Relaxed structures from a DFT study of the reaction O-H* + ZrBr4 → O-ZrBr3* + HBr (first ligand exchange) on α-cristobalite SiO2(101) with 4.9 single silanols per nm²

They can include metastable forms, forms that only their symmetry keeps from distorting, and reference structures, such as a clean host or a free molecule. Many lattices were held, and may come from another functional. Learned potentials proposed many of the starting structures, and made any amorphous part.

A slab (4 Br, 16 H, 64 O, 32 Si and 1 Zr atoms), relaxed in r2SCAN+rVV10 with the first 40 atoms held:
117
Lattice="12.8567 0 0 -2.0524 12.6918 0 0 0 25" pbc="T T F"
H 7.08 2.814 6
H 3.353 5.987 6
H -0.375 9.16 6
H 8.755 12.333 6
H 1.73 0.184 6.474
H 10.859 3.357 6.474
H 7.132 6.53 6.474
H 3.405 9.703 6.474
O 5.86 1.102 7.332
O 2.133 4.275 7.332
O 11.262 7.448 7.332
O 7.535 10.621 7.332
Si 6.589 2.542 7.355
Si 2.862 5.715 7.355
Si -0.866 8.888 7.355
Si 8.264 12.061 7.355
Si 2.254 0.294 7.843
O 9.266 0.518 7.774
Si 11.383 3.467 7.843
O 5.539 3.691 7.774
Si 7.656 6.64 7.843
O 1.812 6.864 7.774
Si 3.929 9.813 7.843
O 10.942 10.037 7.774
O 0 2.816 7.898
O 9.129 5.989 7.898
O 5.402 9.162 7.898
O 1.675 12.335 7.898
Si 5.232 0.017 8.345
O 2.383 1.84 8.29
Si 1.505 3.19 8.345
O 11.512 5.013 8.29
Si 10.634 6.363 8.345
O 7.785 8.186 8.29
Si 6.907 9.536 8.345
O 4.058 11.358 8.29
O 7.806 2.577 8.414
O 4.078 5.75 8.414
O 0.351 8.923 8.414
O 9.48 12.096 8.414
Si 9.108 1.719 8.849
Si 1.645 8.062 8.848
Si 10.777 11.24 8.84
O 10.409 2.674 8.868
Si 5.379 4.895 8.864
O 6.683 5.848 8.864
O 2.953 9.016 8.87
O -0.77 12.188 8.867
O 5.262 0.63 9.846
O 1.545 3.828 9.824
O 10.64 6.997 9.83
O 6.99 10.152 9.834
O 8.923 1.114 10.34
O 1.403 7.465 10.327
O 10.522 10.665 10.319
O 5.201 4.371 10.384
O 0.157 2.11 11.229
O 5.599 8.401 11.215
Si 4.634 0.35 11.305
Si 0.915 3.54 11.28
O 9.296 5.301 11.308
Si 10.044 6.737 11.309
Si 6.377 9.814 11.277
O 1.833 11.611 11.268
O -0.129 4.712 11.649
O 5.301 10.989 11.615
O 3.638 1.536 11.722
O 9.025 7.925 11.701
Si 9.485 1.309 11.849
Si 1.952 7.611 11.839
Si -1.742 10.832 11.81
Si 5.708 4.522 11.924
O 3.437 6.986 11.935
O -0.289 10.133 11.863
O 10.953 0.68 12.037
O 7.187 3.908 12.09
O -1.547 12.383 12.223
Si 12.497 1.052 12.348
O 9.554 2.857 12.257
Si 4.933 7.436 12.334
O 2.09 9.169 12.255
Si 1.21 10.522 12.294
O 5.844 0.314 12.405
O 2.093 3.555 12.383
Si 8.733 4.247 12.411
O 5.777 6.066 12.422
O 11.252 6.771 12.382
O 7.484 9.858 12.444
Si 5.146 12.195 12.645
O 8.458 0.467 12.807
Si 3.401 2.714 12.824
Si -0.334 5.859 12.779
O 0.983 6.8 12.838
Si 8.856 9.075 12.839
O 10.098 10.107 12.817
O 4.693 3.683 12.857
O 4.956 8.361 13.691
O -0.203 1.71 13.824
O 1.271 11.145 13.786
O 8.879 4.829 13.908
H 4.93 10.372 14.113
O 4.958 11.36 14.142
O -0.716 5.187 14.206
H 0.599 1.508 14.323
O 3.037 2.111 14.276
H 9.767 4.983 14.255
O 8.689 8.48 14.326
H -0.3 4.35 14.443
H 4.453 8.075 14.467
H 3.692 1.608 14.784
H 9.469 8.499 14.891
H 4.316 11.769 14.88
Br -0.587 8.911 15.452
Zr 1.133 10.78 15.669
Br 5.149 0.034 16.039
Br 3.001 9.141 16.361
Br -0.414 12.391 16.846

A slab (4 Br, 16 H, 64 O, 32 Si and 1 Zr atoms), relaxed in r2SCAN+rVV10 with the first 40 atoms held:
117
Lattice="12.8567 0 0 -2.0524 12.6918 0 0 0 25" pbc="T T F"
H 7.08 2.814 6
H 3.353 5.987 6
H -0.375 9.16 6
H 8.755 12.333 6
H 1.73 0.184 6.474
H 10.859 3.357 6.474
H 7.132 6.53 6.474
H 3.405 9.703 6.474
O 5.86 1.102 7.332
O 2.133 4.275 7.332
O 11.262 7.448 7.332
O 7.535 10.621 7.332
Si 6.589 2.542 7.355
Si 2.862 5.715 7.355
Si -0.866 8.888 7.355
Si 8.264 12.061 7.355
Si 2.254 0.294 7.843
O 9.266 0.518 7.774
Si 11.383 3.467 7.843
O 5.539 3.691 7.774
Si 7.656 6.64 7.843
O 1.812 6.864 7.774
Si 3.929 9.813 7.843
O 10.942 10.037 7.774
O 0 2.816 7.898
O 9.129 5.989 7.898
O 5.402 9.162 7.898
O 1.675 12.335 7.898
Si 5.232 0.017 8.345
O 2.383 1.84 8.29
Si 1.505 3.19 8.345
O 11.512 5.013 8.29
Si 10.634 6.363 8.345
O 7.785 8.186 8.29
Si 6.907 9.536 8.345
O 4.058 11.358 8.29
O 7.806 2.577 8.414
O 4.078 5.75 8.414
O 0.351 8.923 8.414
O 9.48 12.096 8.414
Si 9.106 1.721 8.844
Si 5.38 4.89 8.848
Si 10.774 11.239 8.849
O 10.41 2.673 8.867
O 6.679 5.851 8.865
Si 1.653 8.063 8.858
O 2.951 9.026 8.866
O -0.77 12.184 8.87
O 5.238 0.617 9.849
O 1.551 3.824 9.826
O 10.686 7.014 9.819
O 6.91 10.2 9.82
O 8.893 1.14 10.335
O 5.218 4.267 10.329
O 10.506 10.679 10.34
O 1.494 7.485 10.361
O 0.178 2.108 11.246
O 9.279 5.304 11.208
O 5.511 8.505 11.226
Si 4.63 0.41 11.329
Si 0.925 3.546 11.284
Si 10.044 6.73 11.266
Si 6.298 9.914 11.283
O 1.795 11.685 11.382
O -0.124 4.727 11.626
O 9.007 7.912 11.622
O 3.633 1.619 11.693
O 5.275 11.092 11.719
Si 9.475 1.339 11.831
Si 5.752 4.5 11.841
Si 1.986 7.66 11.898
O -0.325 10.151 11.906
Si 11.063 10.819 11.851
O 10.934 0.674 11.963
O 7.222 3.872 12.075
O 5.882 6.073 12.149
O 3.471 7.075 12.133
O 9.624 2.896 12.226
Si 12.457 1.064 12.347
Si 8.764 4.259 12.342
Si 5.031 7.428 12.349
O 2.059 9.227 12.306
O -1.625 12.363 12.308
O 5.836 0.437 12.416
O 2.094 3.603 12.396
O 11.211 6.746 12.386
O 7.49 9.929 12.371
Si 1.163 10.564 12.357
O 8.445 0.585 12.827
Si 3.427 2.786 12.811
O 4.716 3.764 12.834
Si -0.337 5.867 12.759
O 0.949 6.847 12.837
Si 8.783 9.044 12.758
O 10.072 10.018 12.848
Si 5.119 12.296 12.773
O -0.288 1.794 13.791
O 8.968 4.934 13.81
O 5.304 8.033 13.825
O 1.13 11.145 13.879
H 6.227 8.092 14.115
H 9.871 4.893 14.162
O -0.705 5.171 14.184
O 8.398 8.343 14.175
O 3.133 2.185 14.278
O 4.94 11.639 14.279
H -0.279 4.329 14.386
H 8.801 7.491 14.379
H 0.211 1.342 14.489
H 3.847 1.904 14.862
H 4.199 10.409 14.88
H 4.694 12.268 14.979
Br 3.341 9.5 15.725
Zr 1.083 11.252 15.781
Br 1.111 0.008 16.261
Br 4.886 0.311 16.548
Br 0.122 9.206 16.886

A slab (4 Br, 16 H, 64 O, 32 Si and 1 Zr atoms), relaxed in r2SCAN+rVV10 with the first 40 atoms held:
117
Lattice="12.8567 0 0 -2.0524 12.6918 0 0 0 25" pbc="T T F"
H 7.08 2.814 6
H 3.353 5.987 6
H -0.375 9.16 6
H 8.755 12.333 6
H 1.73 0.184 6.474
H 10.859 3.357 6.474
H 7.132 6.53 6.474
H 3.405 9.703 6.474
O 5.86 1.102 7.332
O 2.133 4.275 7.332
O 11.262 7.448 7.332
O 7.535 10.621 7.332
Si 6.589 2.542 7.355
Si 2.862 5.715 7.355
Si -0.866 8.888 7.355
Si 8.264 12.061 7.355
Si 2.254 0.294 7.843
O 9.266 0.518 7.774
Si 11.383 3.467 7.843
O 5.539 3.691 7.774
Si 7.656 6.64 7.843
O 1.812 6.864 7.774
Si 3.929 9.813 7.843
O 10.942 10.037 7.774
O 0 2.816 7.898
O 9.129 5.989 7.898
O 5.402 9.162 7.898
O 1.675 12.335 7.898
Si 5.232 0.017 8.345
O 2.383 1.84 8.29
Si 1.505 3.19 8.345
O 11.512 5.013 8.29
Si 10.634 6.363 8.345
O 7.785 8.186 8.29
Si 6.907 9.536 8.345
O 4.058 11.358 8.29
O 7.806 2.577 8.414
O 4.078 5.75 8.414
O 0.351 8.923 8.414
O 9.48 12.096 8.414
Si 9.102 1.718 8.854
O 10.408 2.67 8.867
Si 5.38 4.894 8.853
O 6.681 5.851 8.864
Si 1.652 8.064 8.851
O 2.951 9.025 8.866
Si 10.784 11.238 8.855
O -0.774 12.198 8.866
O 5.215 0.657 9.829
O 1.519 3.823 9.828
O 10.644 7.009 9.824
O 6.95 10.191 9.813
O 8.865 1.147 10.347
O 1.466 7.473 10.343
O 5.204 4.333 10.356
O 10.635 10.65 10.356
O 5.413 8.568 11.195
Si 6.23 9.965 11.23
Si 4.552 0.497 11.286
O -0.001 2.238 11.274
Si 0.833 3.627 11.274
O 9.203 5.35 11.257
Si 9.968 6.779 11.268
O 1.672 11.789 11.338
O 5.224 11.198 11.507
O 3.58 1.734 11.619
O -0.161 4.867 11.569
O 8.942 7.987 11.59
Si 9.357 1.346 11.878
Si 5.67 4.591 11.888
Si 1.927 7.719 11.877
Si 11.04 10.903 11.906
O 10.827 0.718 12.065
O 7.128 3.965 12.17
O 5.799 6.167 12.223
O 3.397 7.128 12.16
O 2.036 9.307 12.172
O -1.699 12.479 12.225
O 9.482 2.909 12.262
O -0.35 10.306 12.263
O 5.733 0.482 12.392
Si 12.354 1.148 12.366
O 1.982 3.651 12.41
Si 8.686 4.308 12.397
O 11.125 6.825 12.4
Si 4.945 7.528 12.358
O 7.364 9.968 12.383
Si 1.206 10.661 12.393
Si -0.402 5.964 12.739
Si 8.694 9.113 12.733
Si 4.987 12.269 12.699
O 8.319 0.552 12.844
Si 3.334 2.846 12.787
O 4.594 3.861 12.844
O 0.862 6.971 12.832
O 9.954 10.124 12.814
O 12.537 1.817 13.835
O 5.192 8.243 13.803
O 8.942 4.974 13.859
O 1.601 11.24 13.914
H 2.571 11.409 13.983
O 4.565 11.451 14.049
O -0.748 5.225 14.146
O 3.036 2.173 14.221
H 9.852 4.93 14.188
H 6.092 8.178 14.158
O 8.336 8.407 14.155
H 4.91 10.556 14.178
H -0.27 4.416 14.365
H 8.787 7.588 14.387
H 0.231 1.341 14.468
H 3.728 1.74 14.738
Br -1.318 11.49 15.489
Br 1.96 8.677 15.807
Zr 1.025 10.963 16.214
Br 4.683 0.207 16.46
Br 0.548 10.685 18.636

A slab (4 Br, 16 H, 64 O, 32 Si and 1 Zr atoms), relaxed in r2SCAN+rVV10 with the first 40 atoms held:
117
Lattice="12.8567 0 0 -2.0524 12.6918 0 0 0 25" pbc="T T F"
H 7.08 2.814 6
H 3.353 5.987 6
H -0.375 9.16 6
H 8.755 12.333 6
H 1.73 0.184 6.474
H 10.859 3.357 6.474
H 7.132 6.53 6.474
H 3.405 9.703 6.474
O 5.86 1.102 7.332
O 2.133 4.275 7.332
O 11.262 7.448 7.332
O 7.535 10.621 7.332
Si 6.589 2.542 7.355
Si 2.862 5.715 7.355
Si -0.866 8.888 7.355
Si 8.264 12.061 7.355
Si 2.254 0.294 7.843
O 9.266 0.518 7.774
Si 11.383 3.467 7.843
O 5.539 3.691 7.774
Si 7.656 6.64 7.843
O 1.812 6.864 7.774
Si 3.929 9.813 7.843
O 10.942 10.037 7.774
O 0 2.816 7.898
O 9.129 5.989 7.898
O 5.402 9.162 7.898
O 1.675 12.335 7.898
Si 5.232 0.017 8.345
O 2.383 1.84 8.29
Si 1.505 3.19 8.345
O 11.512 5.013 8.29
Si 10.634 6.363 8.345
O 7.785 8.186 8.29
Si 6.907 9.536 8.345
O 4.058 11.358 8.29
O 7.806 2.577 8.414
O 4.078 5.75 8.414
O 0.351 8.923 8.414
O 9.48 12.096 8.414
Si 9.108 1.719 8.849
Si 1.645 8.062 8.849
Si 10.776 11.24 8.841
O 10.409 2.674 8.868
Si 5.379 4.895 8.863
O 6.683 5.848 8.864
O 2.953 9.017 8.869
O -0.77 12.187 8.867
O 5.261 0.632 9.845
O 1.544 3.83 9.823
O 10.64 6.998 9.83
O 6.986 10.157 9.832
O 8.927 1.114 10.341
O 1.41 7.466 10.329
O 10.52 10.664 10.319
O 5.2 4.369 10.383
O 0.159 2.114 11.231
O 5.594 8.408 11.211
Si 4.632 0.357 11.305
Si 0.914 3.546 11.279
O 9.294 5.304 11.307
Si 10.044 6.74 11.309
Si 6.374 9.821 11.276
O 1.829 11.62 11.273
O -0.128 4.719 11.648
O 5.298 10.995 11.617
O 3.637 1.545 11.719
O 9.024 7.928 11.701
Si 9.487 1.311 11.85
Si 1.955 7.617 11.843
Si -1.743 10.832 11.81
Si 5.709 4.522 11.921
O 3.44 6.993 11.949
O -0.29 10.133 11.862
O 10.955 0.684 12.044
O 7.188 3.906 12.088
O -1.547 12.384 12.219
O 9.556 2.86 12.254
Si 4.94 7.439 12.334
O 2.092 9.178 12.252
Si 1.208 10.527 12.296
O 5.844 0.324 12.402
Si 12.502 1.055 12.351
O 2.094 3.565 12.381
Si 8.733 4.249 12.409
O 5.783 6.067 12.414
O 11.25 6.774 12.383
O 7.486 9.867 12.436
Si 5.144 12.203 12.646
O 8.458 0.472 12.807
Si 3.399 2.721 12.822
Si -0.333 5.866 12.779
O 0.981 6.81 12.84
Si 8.853 9.078 12.837
O 10.1 10.105 12.821
O 4.693 3.688 12.859
O 4.988 8.361 13.691
O -0.191 1.71 13.826
O 1.263 11.145 13.79
O 8.879 4.83 13.906
H 4.916 10.388 14.122
O 4.949 11.375 14.145
O -0.713 5.19 14.205
H 0.625 1.526 14.311
O 3.027 2.115 14.271
H 9.767 4.981 14.253
O 8.668 8.484 14.322
H -0.299 4.352 14.438
H 4.563 8.042 14.499
H 3.679 1.609 14.782
H 9.438 8.492 14.899
H 4.303 11.79 14.878
Br -0.567 8.894 15.477
Zr 1.137 10.778 15.674
Br 5.135 0.056 16.031
Br 3.029 9.164 16.365
Br -0.422 12.382 16.844

A slab (4 Br, 16 H, 64 O, 32 Si and 1 Zr atoms), relaxed in r2SCAN+rVV10 with the first 40 atoms held:
117
Lattice="12.8567 0 0 -2.0524 12.6918 0 0 0 25" pbc="T T F"
H 7.08 2.814 6
H 3.353 5.987 6
H -0.375 9.16 6
H 8.755 12.333 6
H 1.73 0.184 6.474
H 10.859 3.357 6.474
H 7.132 6.53 6.474
H 3.405 9.703 6.474
O 5.86 1.102 7.332
O 2.133 4.275 7.332
O 11.262 7.448 7.332
O 7.535 10.621 7.332
Si 6.589 2.542 7.355
Si 2.862 5.715 7.355
Si -0.866 8.888 7.355
Si 8.264 12.061 7.355
Si 2.254 0.294 7.843
O 9.266 0.518 7.774
Si 11.383 3.467 7.843
O 5.539 3.691 7.774
Si 7.656 6.64 7.843
O 1.812 6.864 7.774
Si 3.929 9.813 7.843
O 10.942 10.037 7.774
O 0 2.816 7.898
O 9.129 5.989 7.898
O 5.402 9.162 7.898
O 1.675 12.335 7.898
Si 5.232 0.017 8.345
O 2.383 1.84 8.29
Si 1.505 3.19 8.345
O 11.512 5.013 8.29
Si 10.634 6.363 8.345
O 7.785 8.186 8.29
Si 6.907 9.536 8.345
O 4.058 11.358 8.29
O 7.806 2.577 8.414
O 4.078 5.75 8.414
O 0.351 8.923 8.414
O 9.48 12.096 8.414
Si 9.108 1.719 8.85
Si 1.645 8.062 8.848
Si 10.776 11.24 8.84
O 10.409 2.674 8.868
Si 5.379 4.895 8.864
O 6.683 5.848 8.864
O 2.953 9.017 8.869
O -0.77 12.187 8.867
O 5.26 0.632 9.845
O 1.544 3.829 9.823
O 10.641 6.997 9.83
O 6.987 10.153 9.834
O 8.926 1.114 10.341
O 1.404 7.464 10.327
O 10.522 10.663 10.318
O 5.199 4.37 10.383
O 0.153 2.115 11.229
O 5.591 8.407 11.215
Si 4.629 0.356 11.305
Si 0.911 3.545 11.278
O 9.29 5.305 11.306
Si 10.042 6.739 11.307
Si 6.374 9.818 11.278
O 1.826 11.619 11.269
O -0.13 4.72 11.645
O 5.3 10.995 11.618
O 3.635 1.544 11.719
O 9.023 7.93 11.695
Si 1.952 7.614 11.839
Si -1.745 10.834 11.81
Si 9.484 1.312 11.851
Si 5.705 4.524 11.922
O 3.435 6.988 11.943
O -0.292 10.133 11.866
O 10.952 0.685 12.047
O 7.184 3.907 12.089
O 2.091 9.175 12.247
O -1.549 12.386 12.217
O 9.552 2.862 12.253
Si 4.932 7.439 12.335
Si 1.208 10.525 12.293
O 5.84 0.321 12.403
Si 12.498 1.056 12.35
O 2.089 3.561 12.382
Si 8.729 4.25 12.409
O 5.778 6.069 12.417
O 11.246 6.772 12.384
O 7.481 9.858 12.445
Si 5.142 12.202 12.646
O 8.454 0.474 12.809
Si 3.396 2.72 12.822
Si -0.336 5.864 12.778
O 0.977 6.81 12.838
Si 8.854 9.076 12.837
O 10.094 10.111 12.818
O 4.689 3.688 12.858
O 4.965 8.361 13.693
O -0.192 1.712 13.825
O 1.27 11.142 13.788
O 8.871 4.832 13.906
H 4.916 10.385 14.119
O 4.946 11.373 14.145
O -0.713 5.186 14.204
H 0.622 1.523 14.312
O 3.026 2.113 14.272
H 9.757 4.993 14.255
O 8.691 8.473 14.321
H -0.3 4.347 14.435
H 4.497 8.057 14.483
H 3.679 1.608 14.782
H 9.465 8.507 14.893
H 4.299 11.785 14.88
Br -0.574 8.891 15.455
Zr 1.13 10.773 15.67
Br 5.132 0.044 16.041
Br 3.008 9.15 16.373
Br -0.436 12.38 16.828

A slab (4 Br, 16 H, 64 O, 32 Si and 1 Zr atoms), relaxed in r2SCAN+rVV10 with the first 40 atoms held:
117
Lattice="12.8567 0 0 -2.0524 12.6918 0 0 0 25" pbc="T T F"
H 7.08 2.814 6
H 3.353 5.987 6
H -0.375 9.16 6
H 8.755 12.333 6
H 1.73 0.184 6.474
H 10.859 3.357 6.474
H 7.132 6.53 6.474
H 3.405 9.703 6.474
O 5.86 1.102 7.332
O 2.133 4.275 7.332
O 11.262 7.448 7.332
O 7.535 10.621 7.332
Si 6.589 2.542 7.355
Si 2.862 5.715 7.355
Si -0.866 8.888 7.355
Si 8.264 12.061 7.355
Si 2.254 0.294 7.843
O 9.266 0.518 7.774
Si 11.383 3.467 7.843
O 5.539 3.691 7.774
Si 7.656 6.64 7.843
O 1.812 6.864 7.774
Si 3.929 9.813 7.843
O 10.942 10.037 7.774
O 0 2.816 7.898
O 9.129 5.989 7.898
O 5.402 9.162 7.898
O 1.675 12.335 7.898
Si 5.232 0.017 8.345
O 2.383 1.84 8.29
Si 1.505 3.19 8.345
O 11.512 5.013 8.29
Si 10.634 6.363 8.345
O 7.785 8.186 8.29
Si 6.907 9.536 8.345
O 4.058 11.358 8.29
O 7.806 2.577 8.414
O 4.078 5.75 8.414
O 0.351 8.923 8.414
O 9.48 12.096 8.414
Si 9.102 1.719 8.854
O 10.409 2.67 8.867
Si 5.38 4.895 8.853
O 6.681 5.851 8.864
Si 1.652 8.064 8.851
O 2.951 9.025 8.866
Si 10.783 11.238 8.855
O -0.774 12.198 8.866
O 5.215 0.654 9.83
O 1.519 3.822 9.829
O 10.647 7.009 9.823
O 6.95 10.189 9.814
O 8.864 1.152 10.348
O 1.465 7.473 10.343
O 5.203 4.334 10.356
O 10.634 10.649 10.356
O 9.206 5.344 11.249
O 5.411 8.566 11.195
Si 6.23 9.963 11.231
Si 4.552 0.494 11.287
O 0.001 2.234 11.273
Si 0.834 3.623 11.275
Si 9.969 6.775 11.265
O 1.671 11.787 11.341
O 5.225 11.196 11.508
O 3.581 1.733 11.619
O -0.161 4.862 11.57
O 8.939 7.98 11.585
Si 9.355 1.347 11.881
Si 5.669 4.592 11.888
Si 1.924 7.718 11.877
Si 11.037 10.899 11.907
O 10.825 0.719 12.064
O 7.128 3.967 12.168
O 5.798 6.168 12.226
O 3.395 7.126 12.16
O 2.035 9.305 12.175
O -1.704 12.475 12.227
O 9.48 2.908 12.271
O -0.352 10.304 12.263
O 5.733 0.479 12.394
Si 12.352 1.146 12.366
O 1.983 3.647 12.411
Si 8.686 4.31 12.395
O 11.124 6.821 12.399
Si 4.942 7.528 12.359
O 7.363 9.962 12.384
Si 1.203 10.659 12.396
Si -0.404 5.96 12.74
Si 8.693 9.104 12.731
Si 4.987 12.266 12.701
O 8.318 0.55 12.845
Si 3.336 2.844 12.788
O 4.594 3.861 12.843
O 0.86 6.968 12.832
O 9.952 10.116 12.813
O 12.536 1.819 13.833
O 5.186 8.245 13.804
O 8.94 4.989 13.852
O 1.593 11.238 13.917
H 2.562 11.407 13.991
O -0.75 5.224 14.148
O 8.338 8.389 14.15
O 4.566 11.448 14.051
O 3.042 2.17 14.223
H 9.849 4.941 14.185
H 6.086 8.181 14.159
H 4.91 10.552 14.176
H -0.274 4.414 14.367
H 8.755 7.542 14.351
H 0.21 1.332 14.476
H 3.738 1.742 14.738
Br -1.337 11.513 15.481
Br 1.905 8.671 15.818
Zr 0.998 10.966 16.219
Br 4.68 0.189 16.469
Br 0.505 10.702 18.64

A slab (4 Br, 16 H, 64 O, 32 Si and 1 Zr atoms), relaxed in r2SCAN+rVV10 with the first 40 atoms held:
117
Lattice="12.8567 0 0 -2.0524 12.6918 0 0 0 25" pbc="T T F"
H 7.08 2.814 6
H 3.353 5.987 6
H -0.375 9.16 6
H 8.755 12.333 6
H 1.73 0.184 6.474
H 10.859 3.357 6.474
H 7.132 6.53 6.474
H 3.405 9.703 6.474
O 5.86 1.102 7.332
O 2.133 4.275 7.332
O 11.262 7.448 7.332
O 7.535 10.621 7.332
Si 6.589 2.542 7.355
Si 2.862 5.715 7.355
Si -0.866 8.888 7.355
Si 8.264 12.061 7.355
Si 2.254 0.295 7.843
O 9.267 0.518 7.774
Si 11.383 3.467 7.843
O 5.539 3.691 7.774
Si 7.656 6.64 7.843
O 1.812 6.864 7.774
Si 3.929 9.813 7.843
O 10.941 10.037 7.774
O 0 2.816 7.898
O 9.129 5.989 7.898
O 5.402 9.162 7.898
O 1.675 12.335 7.898
Si 5.232 0.017 8.345
O 2.383 1.84 8.29
Si 1.505 3.19 8.345
O 11.512 5.013 8.29
Si 10.634 6.363 8.345
O 7.785 8.186 8.29
Si 6.907 9.536 8.345
O 4.058 11.358 8.29
O 7.806 2.577 8.414
O 4.078 5.75 8.414
O 0.351 8.923 8.414
O 9.481 12.096 8.414
Si 1.647 8.065 8.849
Si 10.783 11.24 8.85
Si 9.105 1.716 8.861
O 10.408 2.672 8.867
Si 5.377 4.894 8.859
O 6.683 5.845 8.866
O 2.954 9.019 8.868
O -0.771 12.196 8.866
O 5.222 0.663 9.826
O 1.525 3.838 9.816
O 10.637 6.989 9.832
O 6.986 10.176 9.821
O 1.412 7.498 10.341
O 8.91 1.14 10.365
O 5.172 4.354 10.369
O 10.612 10.667 10.35
O 5.553 8.432 11.147
O 0.066 2.156 11.215
Si 6.326 9.853 11.248
Si 4.583 0.401 11.28
Si 0.846 3.578 11.251
O 9.253 5.286 11.283
Si 9.999 6.728 11.291
O 1.742 11.673 11.25
O -0.171 4.781 11.591
O 8.967 7.921 11.643
O 5.256 11.026 11.572
O 3.592 1.597 11.694
Si 9.387 1.307 11.91
Si 5.652 4.539 11.91
Si 1.923 7.675 11.865
Si 11.065 10.881 11.888
O 3.403 7.053 12.011
O 10.876 0.73 12.133
O 7.122 3.921 12.113
O -0.322 10.256 12.169
O 9.451 2.858 12.341
O 5.76 6.095 12.348
Si 4.932 7.477 12.301
O 2.062 9.245 12.254
O -1.645 12.444 12.272
O 5.788 0.332 12.354
Si 12.42 1.129 12.373
O 2.01 3.593 12.365
Si 8.666 4.27 12.414
O 11.181 6.782 12.391
O 7.435 9.87 12.415
Si 1.231 10.614 12.358
Si 5.038 12.157 12.697
O 8.371 0.428 12.837
Si 3.327 2.765 12.798
Si -0.378 5.894 12.757
O 0.908 6.881 12.835
Si 8.789 9.053 12.801
O 10.01 10.113 12.823
O 4.606 3.75 12.855
O 5.103 8.363 13.663
O -0.21 1.834 13.823
O 1.538 11.318 13.838
O 8.819 4.964 13.873
H 4.929 10.299 13.95
O 4.674 11.245 14.072
H 0.685 1.791 14.193
O 2.905 2.144 14.234
H 9.711 5.024 14.242
O -0.718 5.169 14.168
H -0.377 4.279 14.316
O 8.704 8.405 14.272
H 8.308 7.533 14.372
H 4.499 8.184 14.41
H 0.755 11.544 14.367
H 3.615 1.816 14.813
Br 5.822 1.263 15.407
Br 2.748 8.896 15.671
Zr 3.15 11.467 15.784
Br 0.908 12.034 16.825
Br 4.664 11.233 17.727

A slab (4 Br, 16 H, 64 O, 32 Si and 1 Zr atoms), relaxed in r2SCAN+rVV10 with the first 40 atoms held:
117
Lattice="12.8567 0 0 -2.0524 12.6918 0 0 0 25" pbc="T T F"
H 7.08 2.814 6
H 3.353 5.987 6
H -0.375 9.16 6
H 8.755 12.333 6
H 1.73 0.184 6.474
H 10.859 3.357 6.474
H 7.132 6.53 6.474
H 3.405 9.703 6.474
O 5.86 1.102 7.332
O 2.133 4.275 7.332
O 11.262 7.448 7.332
O 7.535 10.621 7.332
Si 6.589 2.542 7.355
Si 2.862 5.715 7.355
Si -0.866 8.888 7.355
Si 8.264 12.061 7.355
Si 2.254 0.295 7.843
O 9.267 0.518 7.774
Si 11.383 3.467 7.843
O 5.539 3.691 7.774
Si 7.656 6.64 7.843
O 1.812 6.864 7.774
Si 3.929 9.813 7.843
O 10.941 10.037 7.774
O 0 2.816 7.898
O 9.129 5.989 7.898
O 5.402 9.162 7.898
O 1.675 12.335 7.898
Si 5.232 0.017 8.345
O 2.383 1.84 8.29
Si 1.505 3.19 8.345
O 11.512 5.013 8.29
Si 10.634 6.363 8.345
O 7.785 8.186 8.29
Si 6.907 9.536 8.345
O 4.058 11.358 8.29
O 7.806 2.577 8.414
O 4.078 5.75 8.414
O 0.351 8.923 8.414
O 9.481 12.096 8.414
Si 9.108 1.72 8.853
O 10.409 2.676 8.867
Si 5.38 4.895 8.856
O 6.683 5.848 8.865
Si 1.65 8.066 8.854
O 2.954 9.021 8.866
Si 10.776 11.236 8.852
O -0.774 12.189 8.867
O 5.226 0.629 9.842
O 1.529 3.824 9.827
O 10.661 7.004 9.823
O 6.953 10.191 9.815
O 10.538 10.654 10.338
O 8.925 1.148 10.355
O 5.198 4.353 10.369
O 1.454 7.498 10.355
O 0.112 2.128 11.245
O 9.235 5.307 11.229
O 5.488 8.486 11.168
Si 6.275 9.9 11.239
Si 4.57 0.396 11.299
Si 0.869 3.561 11.272
Si 9.996 6.739 11.263
O 1.693 11.695 11.298
O -0.166 4.756 11.608
O 8.959 7.929 11.599
O 5.229 11.089 11.575
O 3.606 1.636 11.662
Si 9.42 1.344 11.888
Si 5.68 4.561 11.904
Si 1.928 7.691 11.892
Si 11.044 10.823 11.867
O -0.349 10.168 12.031
O 10.89 0.737 12.126
O 7.149 3.944 12.142
O 3.413 7.098 12.111
O 9.505 2.9 12.301
O 5.794 6.124 12.312
Si 4.952 7.499 12.346
O 2.035 9.25 12.309
O -1.66 12.382 12.264
O 5.766 0.37 12.394
Si 12.445 1.085 12.382
O 2.026 3.6 12.4
Si 8.701 4.296 12.388
O 11.16 6.769 12.386
O 7.413 9.919 12.382
Si 1.163 10.612 12.389
Si -0.388 5.89 12.748
Si 5.053 12.234 12.697
O 8.372 0.523 12.818
Si 3.363 2.779 12.791
O 0.896 6.873 12.833
Si 8.73 9.049 12.752
O 10 10.047 12.833
O 4.63 3.781 12.852
O -0.184 1.762 13.844
O 8.932 5.007 13.836
O 5.15 8.303 13.761
O 1.313 11.315 13.838
H 4.848 10.427 14.016
O 4.867 11.4 14.13
H 0.705 1.678 14.217
O 3.018 2.133 14.238
H 9.834 4.953 14.187
O -0.757 5.186 14.169
H 6.027 8.233 14.168
O 8.37 8.32 14.16
H 8.704 7.425 14.3
H -0.331 4.348 14.383
H 1.649 10.807 14.588
H 3.706 1.626 14.689
Br 6.312 1.524 15.537
Br 7.292 11.248 16.238
Br 3.194 10.056 16.436
Zr 4.9 11.931 16.405
Br 4.81 12.461 18.832
